First-principles data

Q: What does rev-vdW-DF2 give for a Sb(S) center in ordered WS0.5Te1.5 [P3m1, No. 156] (1-in-4 replacement)?
A: The lattice constant a is 3.473 Å, the lattice constant c is 13.67 Å, the mean distance from the doped site to its 3 nearest neighbours is 2.751 Å and the change in volume per atom is 1.998 %.

Task: estimate the r2SCAN result for IrPtPd2Si4 [Pm, No. 6].
Answer: lattice constant a 5.533 Å, lattice constant b 3.520 Å, lattice constant c 6.043 Å and β of the conventional cell 90.51 °

Q: What does PBEsol give for a W(Ta) center in TaCd3 [P4/mmm, No. 123] (1-in-8 doping, with +0.5% equibiaxial strain parallel to (001))?
A: The lattice constant a is 4.237 Å, the lattice constant c is 4.178 Å, the mean distance from the doped site to its 12 nearest neighbours is 2.968 Å and the change in volume per atom is -0.407 %.

Q: What does PBE give for Fe3PtPd4Ni4 [Pm, No. 6]?
A: The lattice constant a is 5.371 Å, the lattice constant b is 3.689 Å, the lattice constant c is 8.439 Å and the β of the conventional cell is 108.3 °.

Task: estimate the PBEsol result for CaMg2 [P63/mmc].
Answer: lattice constant a 6.207 Å and lattice constant c 9.932 Å
Experimentally, it has a = 6.22, c = 10.1 Å (MgZn2 type (C14)).

Task: estimate the PBE+D3(BJ) result for YInTe2Cl2 [Pc].
Answer: lattice constant a 7.368 Å, lattice constant b 7.973 Å, lattice constant c 7.686 Å, density 4.407 g/cm³, mean distance to the nearest neighbour 2.678 Å and β of the conventional cell 117.8 °

Q: What does PBEsol give for β1-NiZn [P4/mmm]?
A: The lattice constant a is 2.669 Å and the lattice constant c is 3.228 Å.
As measured, NiZn (P4/mmm) has a = 2.747, c = 3.19 Å (β1, CuAu (L1_0) type, at 50 at.% Ni, X-ray diffraction).

Q: What does r2SCAN+D3(BJ) give for a P(Se) center in 1T-PtSe2 [P-3m1, No. 164] (8.33% P doping)?
A: The lattice constant a is 3.738 Å, the lattice constant c is 4.985 Å, the mean distance from the doped site to its 3 nearest neighbours is 2.383 Å and the change in volume per atom is -3.944 %.